{"compound": "lone indium atom on a free-standing one-layer GaSe membrane with one missing Se atom in the top face", "method": "rev-vdW-DF2 on r2SCAN+rVV10 geometries", "remark": "not checked against measurements", "crossing barrier from the upper face to the lower face, with the landed adatom as initial state [eV]": 2.18, "activation energy for passing through the sheet from below, starting from the landing site [eV]": 2.05}
{"compound": "YAG (Y3Al5O12)", "space_group": "Ia-3d", "system": "Sb_Y defect", "method": "r2SCAN with HSE06 band edges", "remark": "a charge may not be stable; the host's gap may be too narrow", "transition level ε(+2/+1) measured from the VBM [eV]": 2.36, "transition level ε(+2/+1) measured down from the CBM [eV]": 3.90, "transition level ε(+1/0) measured from the VBM [eV]": 2.43, "transition level ε(+1/0) measured down from the CBM [eV]": 3.82}
{"compound": "amorphous SiO2 with 4.1 OH/nm²", "system": "reaction Mo(CO)6 → Mo(CO)5* + CO at a full inhibitor layer of butyl(dimethylamino)dimethylsilane (bound by SiMe2(nBu)(NMe2) + H* → SiC6H15* + C2H7N; 2.1 per nm²), lateral cell area 1.45 nm², under 10 Pa of gas", "method": "transition-state theory on optB88-vdW//r2SCAN+rVV10", "remark": "not checked against measurements; one patch of a glass that a learned potential made; the slab has a lower form; with estimated vibrations", "Arrhenius activation energy for reaction from the adsorbed state (250 °C) [eV]": 1.61, "log10 of the rate constant from the adsorbed state in s⁻¹ at 250 °C": -3.4, "log10(k_rev/s⁻¹) at 250 °C": 9.2, "log10 of the reaction probability per impingement at T = 250 °C": -15.0}
{"compound": "the gas-phase dissociative electron attachment e⁻ + SiHMeCl2 → SiHMeCl⁻ + Cl", "method": "r2SCAN-D4//ωB97X-D3(BJ)", "remark": "not checked against measurements", "thermochemical threshold Eth(0 K) [eV]": 3.28}
{"compound": "regular Ge-O bond near the interface of GeO2 on Ge(001)", "system": "1.4 Å into the amorphous GeO2 from interface 1, total charge 0, reaction: Ge-O + HF → Ge-F + H-O", "method": "r2SCAN + transition-state theory with a kT/h prefactor", "remark": "one path at one site in one model; may include a change elsewhere in the stack; the bonds that change differ from those named; more than one step, with one saddle converged; the reactants have a lower arrangement; not checked against measurements", "base-10 logarithm of the zero-point-corrected forward rate in s⁻¹ at 125 °C": 7.0, "base-10 logarithm of the zero-point-corrected forward rate in s⁻¹ at 400 °C": 9.7}
{"compound": "amorphous In-Ga-Zn-O (In:Ga:Zn = 2:1:3)", "system": "Zn atom (bonded to 4 O at 1.92 to 2.05 Å), undefected host, quenched structure no. 1", "method": "r2SCAN with semicore states", "remark": "such values missed their lab check; a learned potential made the glass", "⁶⁷Zn NMR quadrupolar coupling parameter C_Q [MHz]": 21.9}
{"compound": "gas-phase reaction NbF4(OMe) → NbF4 + OMe", "method": "r2SCAN-D4//PBE0-D3(BJ)", "remark": "not checked against measurements", "reaction enthalpy for bond cleavage at 298 K [kJ mol⁻¹]": 379.8}
{"compound": "gas-phase reaction InMe2(iBu) → InHMe2 + Me2C=CH2", "method": "r2SCAN-D4//PBE0-D3(BJ)", "remark": "not checked against measurements", "ΔH‡_298K for a single step [kJ mol⁻¹]": 114.6}
{"compound": "the reaction Hf(NH3)Cl2* → HfCl2* + NH3* on Hf/N-terminated HfN(100)", "method": "r2SCAN+rVV10//rev-vdW-DF2", "remark": "the same calculation in rev-vdW-DF2 missed its lab check; the program warned about an electronic state", "transition-state energy relative to the adsorbed reactant [eV]": 0.91}
{"compound": "amorphous Al2O3 with 7.2 OH per nm²", "system": "reaction O-H* + MoO2Cl2 → O-MoO2Cl* + HCl at a full inhibitor layer of HCOOH (bound by HCOOH + OH* → CHO2* + H2O; 4.5 per nm²), 1.11 nm² cell, gas at 10 Pa", "method": "transition-state theory on ωB97M-V//r2SCAN+rVV10", "remark": "not checked against measurements; an unconfirmed saddle; one patch of a glass that a learned potential made; the slab has a lower form; with estimated vibrations", "Arrhenius activation energy for reaction from the adsorbed state (400 °C) [eV]": 1.78, "log10 of the rate constant from the adsorbed state in s⁻¹ at 400 °C": -0.1, "log10(k_rev/s⁻¹) at 400 °C": 10.4, "log10 of the reaction probability per impingement at T = 400 °C": -10.0}
{"compound": "M-phase (P21/c) ZrO2 (-111) film with 5 layers of metal ions and vacuum on both sides", "system": "H2O coverage of 5 per 44 Å² on each side", "method": "LDA on r2SCAN+rVV10 geometries", "remark": "not checked against measurements; some molecules are loosely bound and turn easily; sensitive to the arrangement of H", "absolute electrostatic potential energy difference between the vacuum regions on either side of the slab [eV]": 0.00}
{"compound": "Si at the coincidence interface of Ru(0001) with β-Si3N4(0001)", "system": "solute coverage 1 atom per 1.58 nm², 25:3 coincidence cell, 30° rotation, Si3N4 strained 2.6% and 2.6%", "method": "r2SCAN meta-GGA", "remark": "this method missed its lab check; an idealized interface, with no sites tried inside the Si3N4; includes a transfer of charge that parted faces wouldn't have", "solute-induced change in the work of separation per solute atom in the Rice-Wang model, solute on the Si3N4 side after fracture (negative = embrittling) [eV]": 1.62, "change in work of separation per unit area, solute on the Si3N4 fracture surface [J m⁻²]": 0.16}
{"compound": "one Cd atom on free-standing graphene with a hexavacancy (one ring removed)", "system": "adsorbed state, relaxed", "method": "r2SCAN+rVV10", "remark": "this method missed its lab check", "normal distance to the central plane of the 2D layer [Å]": 0.00}
{"compound": "W(OH)Cl4* → WCl4* + OH* on Si-terminated tetragonal WSi2(112)", "method": "rev-vdW-DF2", "remark": "this method missed its lab check; the surface itself rearranges; a reactant or product has no intact minimum", "transition-state energy relative to the adsorbed reactant [eV]": 0.33}
{"compound": "bare NiAl(110)", "system": "surface Ni atom (bonded to 6 Al and 4 Ni, and to Cl of the adsorbate; 0.1 Å below the adsorbate-free surface's top heavy atom) beside reacted SiMe2Cl2 (split into C2H6ClSi (on Al and Ni) and Cl (on Al and Ni)), coverage 1.08 per nm²", "method": "r2SCAN+rVV10", "remark": "other products may be lower", "smallest bond length d(Ni–Al) [Å]": 2.41, "maximum bond distance r_max(Ni–Al) [Å]": 2.54, "smallest bonded Ni–Ni distance [Å]": 2.77, "longest Ni-Ni bond distance [Å]": 2.93, "nickel–chlorine bond distance to the adsorbate [Å]": 2.38}
{"compound": "gas-phase dissociative ionization e⁻ + Rh(OMe)3 → Rh(OMe)2 + OCH3⁺ (rearranged) + 2 e⁻", "method": "CCSD(T)//ωB97X-D3(BJ)", "remark": "not checked against measurements", "thermochemical threshold Eth(0 K) [eV]": 9.52}
{"compound": "Cu", "space_group": "Fm-3m", "system": "random distribution of Al on the Cu sublattice, 12.0 for every 100 atomic sites of the perfect crystal", "method": "r2SCAN on PBEsol geometries", "approximate relative contribution of copper to the PDOS at EF [%]": 95, "approximate relative contribution of aluminum to the PDOS at EF [%]": 5}
{"compound": "aqueous species MnCl2(OH)(H2O)⁻", "system": "tetrahedral, sextet", "method": "B3LYP-D4/C-PCM with no outer waters", "d(Mn–Cl) [Å]": 2.385, "r(Mn-OH) [Å]": 1.982, "distance between manganese and the coordinated water oxygen [Å]": 2.217}
{"compound": "the reaction IrH(PF3)4* → Ir(PF3)4* + H* on Al/Ir-terminated IrAl(110)", "method": "harmonic transition-state theory on optB88-vdW//rev-vdW-DF2", "remark": "the same calculation in rev-vdW-DF2 missed its lab check on barriers; no saddle, as the path falls straight to the products; further bonds break past the saddle", "log10 of the forward rate constant in s⁻¹ at 200 °C": 7.7, "log10 of the forward rate constant in s⁻¹ at 300 °C": 8.6, "log10 of the forward rate constant in s⁻¹ at 400 °C": 9.2, "log10 of the reverse reaction rate per site in s⁻¹ at unit coverages and 300 °C": 0.4, "log₁₀ of the surface reaction probability per collision from the gas phase at 300 °C": -2.8}
{"compound": "one hydrogen atom introduced into the amorphous Ir45Ta55 structure", "system": "average over simulation cells, lowest-energy site half occupied, in equilibrium with H2 treated as an ideal gas", "method": "PBEsol on rescaled r2SCAN geometries", "remark": "the same calculation in r2SCAN missed its lab check on diffusion barriers; a learned potential made the glass", "log10 of the gas pressure in bar at 25 °C": -11.0, "log10 of the gas pressure in bar at 100 °C": -7.4, "log10 of the gas pressure in bar at 400 °C": -1.0}
{"compound": "CuAl2", "space_group": "I4/mcm", "system": "interstitial Br, most stable site, Br next to 4 Al and 4 Cu, host Al displaced off the lattice sites, Br taken from HBr with release of H2", "method": "PBEsol on rescaled r2SCAN geometries", "remark": "not checked against measurements; the small cell strains the interstitial, raising its energy", "E_sol (no ZPE) [eV]": 2.85, "dissolution energy with r2SCAN zero-point correction [eV]": 2.85}
{"compound": "gallium–tin neutral-atom pair in isolation", "system": "lowest state found, V(r)/(Z_1Z_2e²/4πε_0r)", "method": "scalar-relativistic r2SCAN", "remark": "not checked against measurements", "screening function χ at an internuclear separation of 2.2 Å": -0.000132, "screening function χ at an internuclear separation of 2.4 Å": -0.000225}
{"compound": "c-Si", "system": "As_Si-N_i complex, charge 0, Cs symmetry, local vibrational mode: the 2nd highest of 3", "method": "HSE06 at r2SCAN's lattice", "harmonic frequency calculated in the 64-atom host supercell with one k-point [cm^-1]": 686}
{"compound": "polar orthorhombic (Pca21) Hf0.5Zr0.5O2 with Gd on 6.25% of the cation sites and compensating vacancies on 1.56% of the O sites", "system": "(111) film at +3% biaxial strain, one quasi-random Hf15Zr15Gd2O63 cell", "method": "DFT-LDA", "remark": "not checked against measurements", "average clamped static dielectric constant": 29.3, "out-of-plane static dielectric constant at fixed strain": 28.1, "⟨ε∞⟩": 5.24, "static dielectric constant for E ∥ a (long axis), clamped cell": 22.3, "κ along b (static, fixed strain)": 30.3, "εc at fixed strain (static, polar axis)": 35.4}
{"compound": "gaseous IrCp(PF3)", "system": "name: (cyclopentadienyl)(trifluorophosphine)iridium", "method": "ωB97M-V//ωB97X-D3(BJ)", "remark": "a ground state's spin is unsure", "cation relaxation energy (E_relaxed − E_neutral geometry) [eV]": -0.40, "E(anion//anion) − E(anion//neutral) [eV]": -0.40}
{"compound": "the second transition state in the aqueous cleavage of the Ge-O bond of Ge(OH)3-OGe(OH)3 (a cluster model of GeO2) by water", "system": "3 further explicit waters, in pure water, associative path; at this point: H transfer", "method": "B3LYP-D4/C-PCM", "germanium–oxygen separation along the bond to the leaving group [Å]": 1.895, "imaginary-mode frequency νi (magnitude) [cm^-1]": 424}
{"compound": "the Σ9 (221)[1-10] symmetric tilt grain boundary in fluorite CoSi2", "method": "r2SCAN + Landauer transport", "remark": "this method missed its lab check on pure metals' clean boundaries", "specific resistance (resistance × area) [fΩ m²]": 1.97, "average reflection probability R [%]": 61.6, "Landauer–Büttiker conductance per unit area [×10¹⁵ S/m²]": 0.3122}
{"compound": "MoSi2", "space_group": "I4/mmm", "system": "cleavage on the (103) plane, C11b structure, cut between atomic planes 2.00 Å apart, with Mo and Si outermost on both sides", "method": "RPBE on rescaled r2SCAN geometries", "remark": "not checked against measurements; may be of another magnetic state", "relaxed W_sep (1×1 cell, total for the two surfaces) [J m⁻²]": 4.20, "rigid W_sep (both faces together, unrelaxed) [J m⁻²]": 4.41, "maximum traction under rigid separation (estimated at the r2SCAN peak-traction opening) [GPa]": 39.3}
{"compound": "LiBi", "space_group": "P4/mmm", "system": "r2SCAN structure", "method": "r2SCAN + Boltzmann transport with a constant mean free path", "remark": "not checked against measurements", "[ρ(B) − ρ(0)]/ρ(0) (orbital, B ⊥ J, mean of three axes, Bλ = 100 T nm) [%]": 1.2, "[ρ(B) − ρ(0)]/ρ(0) (orbital, B ⊥ J, mean of three axes, Bλ = 1000 T nm) [%]": 28, "longitudinal orbital MR (three-axis average, field × mean free path = 100 T nm) [%]": 0.25, "longitudinal orbital MR (three-axis average, field × mean free path = 1000 T nm) [%]": 5.6}
{"compound": "InGaZnO4", "space_group": "P2/m", "system": "N_O defect, Ga and Zn ordered in rows, charge +1, spin 1, on the O site with 2 Ga and 2 Zn at a mean 1.99 Å, about Cs symmetry, nucleus: In with 6 O at 2.14 to 2.21 Å, 4.59 Å from the atom with the most spin, mean of 2 alike", "method": "PBEsol on HSE06 geometries", "remark": "this charge is never the stable one; the isotropic part lacks core polarization", "¹¹⁵In isotropic hyperfine constant [MHz]": -10.8, "axial component of the ¹¹⁵In hyperfine tensor, (A∥ − a_iso)/2 [MHz]": 0.76}
{"compound": "rutile TiO2 with 6 Ti replaced by Zr in a supercell of 8 formula units", "system": "one SQS supercell relaxed to zero stress, Cm symmetry, parent rutile axes, a ≤ b", "method": "DFT-LDA", "remark": "the same calculation in r2SCAN+rVV10 missed its lab check; the cell is polar, so this may be a frozen ferroelectric's response; undoped rutile TiO2 comes out much too soft", "soft-mode frequency ωs in the a direction [cm^-1]": 170, "frequency of the b-polarised soft phonon [cm^-1]": 170, "soft phonon frequency for polarization along c [cm^-1]": 269, "soft-mode fraction of the ionic dielectric tensor component ε_ion,aa": 0.28, "relative weight of the soft mode in the phonon part of the permittivity (E ∥ b)": 0.28, "ratio of the soft-mode dielectric strength to the ionic permittivity along c": 0.55}
{"compound": "W(110) with adsorbed BHBr", "method": "rev-vdW-DF2", "total net Bader charge summed over the adsorbate atoms [e]": -0.74, "Δφ on adsorption at 1.14 nm² per adsorbate [eV]": -0.19, "highest-frequency harmonic mode of the adsorbate [cm^-1]": 1981}